With r²SCAN, we obtain for Ni2VW (space group P2_1/m) a cell volume per atom of 12.4 Å^3/atom.

With r²SCAN+U, we obtain for Ni3GeO5 (space group P21/c) a net spin moment of 0.00 μB/atom.

Calculations on As14Cs8MoO4 (space group C2) with r²SCAN+rVV10 yield an E_f of -0.93 eV atom⁻¹.

With r²SCAN, we obtain for BeAl2O4 (space group P-3m1) a G-modulus of 153 GPa and an E-modulus of 375 GPa. Measurements on BeAl2O4 (chrysoberyl, Pnma) find a shear modulus of 160 GPa (single crystal, 298 K, isotropic average). Measurements on BeAl2O4 (Pnma) find a Young's modulus of 446 GPa.

Calculations on Rb2CdOF2 (space group Immm) with HSE yield a computed direct band gap of 3.45 eV and a computed band gap in the presence of spin-orbit coupling of 2.66 eV.

Calculations on a (0001)-oriented Co7H surface (space group R-3m) with r²SCAN yield a surface energy of 1.11 J m-2.

Calculations on Ni2Pd2Pt (space group R-3m) with r²SCAN yield a bulk modulus B0 of 196 GPa.

With HSE, we obtain for Cd4AsPBr2 (space group I-42m) a computed band-gap energy of 1.59 eV.

With r²SCAN+U+rVV10, we obtain for a (102)-oriented ClFeO4W surface (space group P4/nmm) a surface energy of 0.42 J m-2.

With r²SCAN, we obtain for Mn4Ni3CuAs4 (space group P-43m) a G-modulus of 46 GPa and an E-modulus of 122 GPa.

With r²SCAN+rVV10, we obtain for Ag4MnO3S (space group P1) an E_f of -0.89 eV atom⁻¹.

With r²SCAN+rVV10, we obtain for a (321)-oriented Cd4Na3S8Sb surface (space group P-43m) (remark: perhaps lowered by a distortion) a surface energy of 0.20 J m-2.

Calculations on barium zirconium sulfide (space group Cmcm) with r²SCAN yield a bulk modulus B0 of 67 GPa.

With r²SCAN, we obtain for Ta2Mn3Fe (space group Amm2) a bulk modulus B0 of 168 GPa.

Calculations on MnFeHfN3 (space group I4/mmm) with r²SCAN yield a net spin moment of 0.57 μB/atom.

Calculations on TiW8Mn (space group R-3m) with r²SCAN yield a G-modulus of 116 GPa and an E-modulus of 303 GPa.

With optB86b-vdW, we obtain for antimony(III) selenide (space group P31m) an E_f of -0.14 eV atom⁻¹. Measurements on Sb2Se3 (Pnma) find a formation enthalpy of -128.7 kJ/mol (298.15 K, weighted average of two determinations, calorimetry).

With r²SCAN+rVV10, we obtain for alpha-Bi2O5Se (ISPIN = 1) an E_f of -1.26 eV atom⁻¹. In experiments on Bi2O5Se (Aem2), the formation enthalpy is -959.49 kJ/mol (298.15 K, determinations scatter widely, none recommended, calorimetry).

Calculations on Li10Se9Sn4Te5Zn (space group R3) with HSEsol yield a cell volume per atom of 26.8 Å^3/atom.

With r²SCAN, we obtain for InN3W (space group C2/c) a net spin moment of 0.00 μB/atom.

Calculations on B3Y4 (space group I4/mmm) with r²SCAN yield a ρ of 4.31 g/cm³, a decomposition energy ΔEd (compound minus competing phases) of 112 meV/atom, a cohesion energy of 5.30 eV atom⁻¹ and a density of states at the Fermi level of 0.67 per eV per atom.

With r²SCAN+U, we obtain for CoMn2O5 (space group P21) an E_f of -1.73 eV atom⁻¹.

With r²SCAN+rVV10, we obtain for InMoO6 (space group C2/m) (remark: the magnetic order is undecided) a site magnetic moment (max.) of 0.57 Bohr magnetons, a μ_0M_s of 0.05 T and an energy of the lowest non-ferromagnetic order relative to the ferromagnetic state of -7 meV per magnetic atom.

With r²SCAN+rVV10, we obtain for Ca2Si (space group Fm-3m) a cell volume per atom of 30.3 Å^3/atom.

Calculations on Ge2P2Zn (space group P2) with r²SCAN+rVV10 yield a cell volume per atom of 20.3 Å^3/atom.

Calculations on HO8Se2Tl3 (space group C2/m) with r²SCAN yield a G-modulus of 9 GPa and an E-modulus of 25 GPa.

With r²SCAN, we obtain for a (11-26)-oriented rhombohedral perovskite mercury titanate surface (space group R3c) a surface energy of 0.90 J m-2.

With r²SCAN+rVV10, we obtain for Be3HgO4 (space group Cm) a cell volume per atom of 9.5 Å^3/atom.

Calculations on Co2ZnGe (space group Fm-3m) with r²SCAN yield a G-modulus of 84 GPa and an E-modulus of 219 GPa.

Calculations on InSi2SrTi (space group P2_1/m) with r²SCAN yield an E_f of -0.54 eV atom⁻¹.

Calculations on Au3PdTi (space group Cm) with r²SCAN yield a cell volume per atom of 16.3 Å^3/atom.

Calculations on AcGa3Mn (space group Pm-3m) with SCAN yield a ρ of 7.72 g/cm³ and a density of states at the Fermi level of 0.26 per eV per atom.